Calculated properties

| Crystal | Symmetry | Functional | N(E_F) [per eV per atom] |
|---|---|---|---|
| Cu8In3Sn | P3m1 | r2SCAN | 0.21 |
| V2Mo2Cr | #63 | r2SCAN | 0.55 |
| A15 V3Pd | Pm-3n | r2SCAN | 0.87 |
| CaIr6Ge3Si | #187 | r2SCAN | 0.31 |
| YRh2In | #123 | r2SCAN | 0.15 |
| Mg3CuGa3 | C2/m | r2SCAN | 0.31 |
| Ru3Ga2Al | #65 | r2SCAN | 0.84 |
| Sc8CuGa2 | C2/m | r2SCAN | 0.65 |